- gaseous TiCpCl2, name: dichloro(cyclopentadienyl)titanium: binary-encounter-Bethe (BEB) theory on G0W0 levels//ωB97X-D3(BJ) (remark: not checked against measurements) ionization rate constant Kiz for Maxwellian electrons at Te = 2 eV 6.1e-16 m³/s, ionization rate constant Kiz for Maxwellian electrons at Te = 3 eV 5e-15 m³/s, ionization rate constant Kiz for Maxwellian electrons at Te = 5 eV 3.2e-14 m³/s, ionization rate constant Kiz for Maxwellian electrons at Te = 10 eV 1.6e-13 m³/s
- HfSSe (S-Hf-Se from the bottom) on HfSe2 bilayer sliding from AbC AcB to AbC BaC stacking, sites labeled bottom to top, uppercase for anions and lowercase for cations, strained to the same lattice parameter: optB86b-vdW (remark: not checked against measurements; sensitive to the choice of valence shells) interlayer binding energy per area in AbC BaC stacking 20.78 meV/Å^2, interlayer sliding barrier, starting from the AbC BaC stacking 12.86 meV per unit cell, sliding energy barrier per unit area, starting from AbC BaC stacking 1.086 meV/Å^2, interlayer sliding barrier, starting from the AbC AcB stacking 11.60 meV per unit cell, ideal interlayer shear strength for sliding from AbC BaC stacking 249 MPa
- amorphous InGaO_x (In/Ga = 2/1), Ga atom (bonded to 4 O; 3.71 Å from the defect) at interstitial H (charge -1; as H on metal; nearest metals Ga at 1.6 Å, In at 2.3 Å, In at 2.9 Å, In at 3.5 Å and In at 3.6 Å): r2SCAN (remark: such values missed their lab check; a learned potential made the glass; usually not the lowest form at this charge; includes a lasting rearrangement of the glass) C_Q(⁷¹Ga) 22.0 MHz, quadrupole asymmetry parameter η 0.10
- an extra Sn atom in amorphous Zr2Al2O7, charge +2, Fermi level at mid-gap, mean over cells' lowest sites: DD-PBE0 on r2SCAN geometries (remark: not checked against measurements; a learned potential made the glass) E_sol (ref. free Sn atom) -2.27 eV
- otherwise H-covered InN(0001), reaction H2O(g) + CH3* → OH* + CH4(g) (exchange with a surface group; the molecule's H atom bonds to the surface group's C atom, and the rest of the molecule stays on the surface) at a surface In atom, H on three top atoms in four, a neighbouring In bears H, 1.30 nm² cell: RPBE//r2SCAN+rVV10 (remark: not checked against measurements) energy of adsorption before reaction, with negative values for bound states -0.49 eV, reaction energy with both reactants and products at infinite separation -0.80 eV, reaction energy excluding product desorption (separated reactants to adsorbed products) -0.38 eV, desorption energy of the gas-phase product -0.42 eV
- monoclinic ZrO2 [P21/c], C on O's site next to Cl on O's site, charge 0, spin 1/2, on the O site with 4 Zr at a mean 2.21 Å and the O site with 3 Zr at a mean 2.09 Å, about C1 symmetry, nucleus: O with 3 Zr at 2.04 to 2.18 Å, 4.27 Å from the atom with the most spin: HSE06 (remark: this charge is never the stable one) ¹⁷O Fermi contact term -4.51 MHz, anisotropic part b of the ¹⁷O hyperfine interaction (A∥ = a_iso + 2b) -2.21 MHz, ∫(ρ↑ − ρ↓) dV over the atom's Voronoi cell 0.012 electrons, PAW-sphere s spin population of the atom 0.001 electrons, atomic p spin population ρp (PAW sphere) 0.010 electrons
- N in-diffusion at Si/Ti-terminated TiSi(210), axes b < c < a, the most weakly bound atom of an adsorbed layer of 5.1 N atoms/nm² (5 per cell), with the others left on the surface, from its most stable site up to 2.15 Å deep to that 2.15 to 4.3 Å deep: BEEF-vdW on rescaled rev-vdW-DF2 geometries (remark: not checked against measurements) overall activation barrier Ea (not ZPE-corrected) 1.68 eV
- reaction intermediate of Ru(CH2CHCH2)2 + Si2H6 → Ru(CH2CHCH2)2(SiH3)2 (oxidative addition, gas phase), spin singlet, original and newly formed bonds coexisting: r2SCAN-D4//ωB97X-D3(BJ) (remark: not checked against measurements) enthalpy relative to the separated reactants at 298 K -182.7 kJ/mol
- reaction Co(tmeda)Cl2* → Co(CH3N(CH2)CH2CH2N(CH3)CH3)Cl2* + H* on Co/Si-terminated CoSi2(110), tmeda: tetramethylethylenediamine: optB88-vdW//rev-vdW-DF2 (remark: the same calculation in rev-vdW-DF2 missed its lab check) activation energy from the adsorbed reactant 1.31 eV, saddle-point energy with respect to the gaseous reactant -1.12 eV
- amorphous In-Ga-Zn-O (In:Ga:Zn = 1:3:6), O atom (bonded to 1 In and 4 Zn at 1.96 to 2.60 Å), melt-quench model no. 5, without defects: r2SCAN with semicore states (remark: such values missed their lab check; a learned potential made the glass) ¹⁷O NMR quadrupolar coupling parameter C_Q 1.34 MHz
- gas-phase reaction MoHCl3 + H2 → MoH2Cl2 + HCl: ωB97M-V//ωB97X-D3(BJ) Eckart κ(T) for the highest transition state at T = 100 °C 1.2, Eckart κ(T) for the highest transition state at T = 200 °C 1.1, Eckart κ(T) for the highest transition state at T = 300 °C 1.1, Eckart κ(T) for the highest transition state at T = 400 °C 1.1
- Al3Hf [I4/mmm], unsupported nanowire of diameter 0.56 nm with its axis along [110], made, Al3Ti-type (D022), 8 atoms per axial period, composition Al6Hf2: RPBE on rescaled r2SCAN geometries (remark: not checked against measurements; partly reconstructed from the ideal cut) energy per atom relative to the bulk crystal at 0 K 1.202 eV per atom, effective surface energy γ_eff at 0 K (excess energy per nominal area) 1.54 J m-2